At the r²SCAN level, AlO(OH) in Pmn21 shows a static dielectric constant of 9.
According to r²SCAN, BaIrGa in P4/nmm has a volume of 27 Å³/atom.